formula	space group	case	method	remark	result
CsKPbF6	P3m1	-	HISS	-	highest phonon frequency at q = 0 for the cell used in the calculation 550.1 cm-1
NbCo2Ga	I4/mmm	-	MACE-MPA-0 (machine-learned potential)	-	highest phonon frequency at q = 0 for the cell used in the calculation 242.8 cm-1
Cd2ZnSe3	Cc	-	HSE06	-	highest phonon frequency at q = 0 for the cell used in the calculation 204.3 cm-1
SrO2	Pna2_1	on the lattice of CaO2	r2SCAN	-	highest phonon frequency at q = 0 for the cell used in the calculation 1028 cm-1
Cd2HgZnTeSe2S	Pm	-	HSE06	-	highest phonon frequency at q = 0 for the cell used in the calculation 260.4 cm-1; Cd2HgZnSe3S–Cd2HgZnTe3S mixing energy (Pmm2 endmembers as reference) 8.657 meV/atom
Ag2CdGeTe2Se2	C2	-	r2SCAN	-	highest phonon frequency at q = 0 for the cell used in the calculation 253.2 cm-1; Ag2CdGeTe4–Ag2CdGeSe4 mixing energy (I-42m endmembers as reference) 5.686 meV/atom
In3GaNP2As	Pm	-	PET-OMAD-S (machine-learned potential)	-	highest phonon frequency at q = 0 for the cell used in the calculation 524.2 cm-1; In4NP2As–Ga4NP2As mixing energy (Pmm2 endmembers as reference) -0.529 meV/atom
Ti2PdPtGe2	P-4m2	-	PBEsol	-	highest phonon frequency at q = 0 for the cell used in the calculation 286.4 cm-1; TiPtGe–TiPdGe mixing energy (F-43m endmembers as reference) 0.894 meV/atom
Mg3Te2S	Cc	-	r2SCAN	-	highest phonon frequency at q = 0 for the cell used in the calculation 316.3 cm-1; MgTe–MgS mixing energy (F-43m endmembers as reference) 26.48 meV/atom
CsAlSe2	Ama2	-	PBEsol	-	highest phonon frequency at q = 0 for the cell used in the calculation 437.9 cm-1
CuAuSn2Sb2	P-4m2	-	HSE06	doubtful	highest phonon frequency at q = 0 for the cell used in the calculation 129.1 cm-1
CaLa2InN	P4/mmm	-	PET-MAD-S 1.6 (machine-learned potential)	-	highest phonon frequency at q = 0 for the cell used in the calculation 354.5 cm-1
Zr2TiS3H3Br3	Cm	-	HSE06+D3	-	highest phonon frequency at q = 0 for the cell used in the calculation 1367 cm-1; ZrSHBr–TiSHBr mixing energy (R3m endmembers as reference) 13.60 meV/atom
WO3	P4/nmm	-3.6% biaxial strain in the (100) plane	AM05	doubtful: the cell's symmetry or starting geometry may have kept it from a lower structure	highest phonon frequency at q = 0 for the cell used in the calculation 1058 cm-1; E(ε) − E(0) 47.94 meV/atom; mean in-plane stress σ∥ (positive = tensile) -5.213 GPa
MgS	F-43m	-	r2SCAN	-	highest phonon frequency at q = 0 for the cell used in the calculation 346.4 cm-1
Na2NiPd2	C2/m	-	PET-OMat-S (machine-learned potential)	-	highest phonon frequency at q = 0 for the cell used in the calculation 271.0 cm-1; Na2Pd3–Na2Ni3 mixing energy (Immm endmembers as reference) -16.18 meV/atom
RbBiO2	C2/c	-	PBEsol	-	highest phonon frequency at q = 0 for the cell used in the calculation 531.8 cm-1
CsRb3Mg4Bi4	I4mm	-	HSE06	-	highest phonon frequency at q = 0 for the cell used in the calculation 244.0 cm-1; CsMgBi–RbMgBi mixing energy (P4/nmm endmembers as reference) 2.037 meV/atom
spinel CdGa2O4	-	-	r2SCAN	-	highest phonon frequency at q = 0 for the cell used in the calculation 719.8 cm-1
Pd3CoAg2	P4/mmm	-	PET-OMat-S (machine-learned potential)	-	highest phonon frequency at q = 0 for the cell used in the calculation 220.8 cm-1
ZnCdSSe	Cm	-	r2SCAN	-	highest phonon frequency at q = 0 for the cell used in the calculation 297.2 cm-1; Cd2SSe–Zn2SSe mixing energy (Cm endmembers as reference) 11.58 meV/atom
Cs2PoCl6	Fm-3m	-	PBEsol	-	highest phonon frequency at q = 0 for the cell used in the calculation 281.2 cm-1; νH 0.265; longitudinal sound speed in the polycrystalline material 2.159 km/s; transverse sound velocity vt of the polycrystalline aggregate 1.222 km/s; θD from elastic constants 126.8 K
BaSr2S3	P-3m1	-	HSE06	-	highest phonon frequency at q = 0 for the cell used in the calculation 258.5 cm-1
Cs3SbF6	R3	-	r2SCAN	-	highest phonon frequency at q = 0 for the cell used in the calculation 469.9 cm-1
ordered HgSe0.25S0.75	Amm2	-	Stillinger-Weber (force field)	-	highest phonon frequency at q = 0 for the cell used in the calculation 441.5 cm-1; HgS–HgSe mixing energy (P42/mnm endmembers as reference) 5.736 meV/atom
BeCu2GeSe4	I-42m	-	r2SCAN	-	highest phonon frequency at q = 0 for the cell used in the calculation 491.0 cm-1
KCdCl2Br	P4/mmm	-	GAM	-	highest phonon frequency at q = 0 for the cell used in the calculation 251.6 cm-1
AuC4N3	Ima2	-	r2SCAN+D3(BJ)	-	highest phonon frequency at q = 0 for the cell used in the calculation 2332 cm-1
Nb3Mo2Rh	P4/mmm	-	PET-MAD-S 1.6 (machine-learned potential)	-	highest phonon frequency at q = 0 for the cell used in the calculation 242.8 cm-1
PtPdSi	P4/nmm	-	PET-OMat-S (machine-learned potential)	-	highest phonon frequency at q = 0 for the cell used in the calculation 462.5 cm-1
ZnCd5O6	R32	-	r2SCAN	-	highest phonon frequency at q = 0 for the cell used in the calculation 498.2 cm-1
NaLiBeS2	Ima2	-	PET-OMAD-S (machine-learned potential)	-	highest phonon frequency at q = 0 for the cell used in the calculation 602.9 cm-1